Simulation summary

surface-hydroxylated m-HfO₂(1̄11) (2.3 OH_t and 2.3 OH_br per nm²), Si atom (in C4H11O3Si; bonded to 3 O, and to 2 O of the surface) of the adsorbed product of the step O-Si(OEt)3* + H2O → O-Si(OH)(OEt)2* + EtOH (earlier: Si(OEt)4 binds at O-H and loses OEt as EtOH), 0.76 nm⁻² coverage
functional: PBEsol ΔSCF on r²SCAN+rVV10 geometries
remark: not checked against measurements; the product may have lower forms
core-level Si 2p3/2 binding-energy shift (relative to Si bonded to 4 O in gaseous Si(OEt)4): -0.32 eV

an extra Rh atom in borosilicate glass with four B to 15 Si, mean over cells' lowest sites
functional: PBEsol on r²SCAN geometries
remark: not checked against measurements; the glass is a bond-switching model; inside a band
transition level above valence band (+3/+2): -0.92 eV

SiO₂ on (11̄00) 4H-SiC, O atom (bonded to 2 Si at 1.63 to 1.65 Å with an angle of 123°; 3.4 Å from the defect's centre; 0.3 Å into the amorphous SiO2 from the interface) at interstitial H (charge 0; spin moment 1 μB; 0.1 Å into the 4H-SiC from the interface) in a stack
functional: HSE06 ΔSCF
remark: atoms' shifts narrowly missed their lab check; one small model of the interface; the mean of any spin-split line
core-level O 1s binding-energy shift (relative to the mean line inside the amorphous SiO2 without the defect): -0.66 eV

amorphous 1:4:1 indium-gallium-zinc oxide, O atom (bonded to 2 In and 1 Ga; 2.69 Å from the defect) at interstitial H (charge -1; as H on metal; nearest metals In at 1.8 Å, In at 3.0 Å, Ga at 3.1 Å, Ga at 3.2 Å and Ga at 3.2 Å)
functional: HSE06 on r²SCAN geometries
remark: such values missed their lab check; a learned potential made the glass; usually not the lowest form at this charge; includes a lasting rearrangement of the glass
quadrupole coupling C_Q of ¹⁷O: 5.37 MHz

an O vacancy with added 2 H near the interface of amorphous HfO2 on amorphous SiO2 (model 2), 0.3 Å into the amorphous HfO2 from interface 1
functional: HSE06
remark: one site in one model; a metastable level; this method missed its lab check
transition level above valence band of amorphous HfO2 (+1/0): 1.77 eV

reaction of adsorbed NH₃ with adsorbed F to give adsorbed NH₂ and adsorbed HF on Mo(321) pre-covered with 10.8 F atoms per nm², 1.11 nm² surface supercell
functional: optB88-vdW//rev-vdW-DF2
remark: not checked against measurements
reaction energy (each species adsorbed separately): 0.58 eV

pristine m-ZrO₂(001), ordered monolayer of the carboxylic acid C13H26O2 (R-COOH → RCOO* + H*, R = dodecyl, H* on a surface anion), areal density 3.73 nm⁻², 1-molecule supercell
functional: rev-vdW-DF2
remark: includes a rearrangement of the surface
number of gauche bonds in the tails: 0 per cell
mean number of bonds to the surface: 3 per molecule
mean bond length from the molecule's O to the surface's Zr: 2.37 Å

amorphous InGaO_x (In/Ga = 1/2), In atom (bonded to 6 O; to 5 O without the defect; 2.04 Å from the defect) at an O vacancy with one H 4.3 Å away (charge +1; as H on metal; the missing O was bonded to 1 In and 2 Ga; the metals nearest to the vacant site are Ga at 1.9 Å, In at 2.0 Å, Ga at 2.3 Å, In at 2.9 Å and Ga at 3.5 Å)
functional: LAK on r²SCAN geometries
remark: such values missed their lab check, which had only other elements; a learned potential made the glass
quadrupole coupling C_Q of ¹¹⁵In: -268 MHz